DFT results

In4AlP4Sb (Cm, #8) | PBE | shortest interatomic distance d_min: 2.379 Å
CdZnSe2 (P3m1, #156), I atom occupying a Se lattice site (I_Se) (next to 3 Cd and 1 Zn), on 1 of 18 sublattice sites | SevenNet-0 (machine-learned potential) | substitution energy E_sub: 0.25 eV
rock-salt KCl (Fm-3m), (110) surface, 13.3 Å film | rSCAN | ionisation energy: 6.13 eV [lab value: KCl (Fm-3m): ionisation energy 8.72 eV (photoelectric threshold)]
Li2ZrTeO6 (R3, #146), neutral Zr vacancy (V_Zr), 40-atom cell, chemical potentials of the pure elements | MACE-MPA-0 (machine-learned potential) | formation enthalpy: 15.21 eV
PbSn4Te5 (110) (I4/mmm, #139), thickness t = 12.9 Å | RPBE | specific surface energy: 0.05 J/m^2
CsRbCl2 (10-10) (P-3m1, #164), thickness t = 8.0 Å | HSE06@PBE | calculated minimum direct energy gap: 5.873 eV
SnSi5C3Ge3 (Pm) | LAK | electronic density of states near the Fermi level (within about 0.4 eV): 0.060 states/eV per atom
NaLiNb2O6 (R3, #146) | HSE06 (remark: doubtful: it includes the strain energy of another functional's geometry) | mixing enthalpy with respect to R3c LiNbO3 and R3c NaNbO3: 16.11 meV/atom
Cs4Au6S5 (P31m, #157) | PBEsol | calculated widest gap in the density of states around EF: 2.189 eV | calculated E_gap (HOMO-LUMO): 2.189 eV
Cd2SSe (P3m1), (11-20) surface, 8.4 Å film | PET-MAD-S 1.6 (machine-learned potential) | specific surface energy: 0.35 J/m^2
Ge4SnSiN8 (Pm, #6) | PBE | calculated bandgap energy: 1.70 eV
W2Mo (C2/m, #12) | PBE | shortest interatomic distance d_min: 2.746 Å
Sr2AgO4 (I4/mmm), (001) surface, 12.5 Å film | vdW-DF (remark: doubtful) | specific surface energy: 0.80 J/m^2
HfZr3N4 (P-6m2, #187), B atom occupying a N lattice site (B_N) (next to 3 Hf and 3 Zr), on 1 of 16 sublattice sites | PBE | electronic density of states near the Fermi level (within about 0.4 eV): 0.277 states/eV per atom
β-Si3N4 (0001), thickness t = 7.3 Å | PET-OMAD-S (machine-learned potential) | specific surface energy: 2.83 J/m^2 [lab value: Si3N4 (phase not stated): mean surface energy 1.8 J/m² (clean powder)]
Ag4TiS4 (I-42m), (100) surface, 5.9 Å film | PBEsol | ionisation energy: 5.86 eV
InAl2P2As (P3m1, #156) | MACE-MPA-0 (machine-learned potential) | cell volume per atom: 23.4 Å³ per atom
SnGeSi4N8 (Pm, #6), S atom occupying a N lattice site (S_N) (site 3 of 8), on 1 of 16 sublattice sites | SCAN (remark: doubtful: it includes the strain energy of another functional's geometry) | substitution energy E_sub: 4.05 eV
CuPt-ordered GaAlAs2 (R3m, #160) | MACE-MPA-0 (machine-learned potential) | cell volume per atom: 23.5 Å³ per atom
hcp Ru (10-10) (P6_3/mmc, #194), thickness t = 11.8 Å | LDA (remark: doubtful: it includes the strain energy of another functional's geometry) | specific surface energy: 3.54 J/m^2
VFeCoGe (F-43m, #216) | PBE | electronic density of states near the Fermi level (within about 0.4 eV): 0.712 states/eV per atom | largest atomic spin magnetic moment: 1.135 Bohr magnetons
Bi2BrICl4, two-dimensional crystal | PBE+D3(BJ) (remark: doubtful) | ionisation energy: 7.27 eV
VS2 (P-3m1), sheet, 1 layer | PW91 | workfunction: 5.37 eV
Mo2TeS3 (Cm, #8) | PBE+D3(BJ) | lattice constant a: 25.89 Å | length of lattice vector b: 3.232 Å | cell parameter along the c axis: 5.559 Å | ρ: 6.066 g/cm3 | mean distance to the closest neighbouring atom: 2.450 Å | β (conventional cell): 102.0 °
MgHgSe2 (P-4m2, #115) | PBEsol | lattice constant a: 4.304 Å | cell parameter along the c axis: 5.940 Å | ρ: 5.777 g/cm3 | mean distance to the closest neighbouring atom: 2.594 Å | average nearest-neighbor distance around Se (CN = 4): 2.615 Å
Y2Sc4In2CN7 (Fdd2), far pair | PBE | closest separation of the C atom pair: 5.727 Å
Ta2NbN3 (10-10) (P-62m, #189), thickness t = 18.0 Å | PBEsol | calculated bandgap energy: 0.00 eV
LaRhSi3 (I4mm, #107) | PBE (remark: doubtful: it includes the strain energy of another functional's geometry) | heat of formation: -0.83 eV per atom
Mo6IrPt (Pm-3, #200), Ni atom occupying a Pt lattice site (Ni_Pt), on 1 of 4 sublattice sites | r2SCAN | substitution energy E_sub: 0.52 eV
wurtzite CdSe, neutral Cd vacancy (V_Cd), cell size N_atoms = 36 | PBEsol | average outward relaxation of the first-neighbor shell around the defect: -0.206 Å | maximum change in position of a host atom: 0.238 Å
BaMn2As2 (101) (I4/mmm, #139), thickness t = 11.2 Å | PET-OMat-S (machine-learned potential) (remark: not the ground state) | specific surface energy: 0.80 J/m^2
Mg2Zn3O5 (Cm, #8) | MACE-MPA-0 (machine-learned potential) | Hill shear modulus: 44.03 GPa | VRH Young's modulus: 118.1 GPa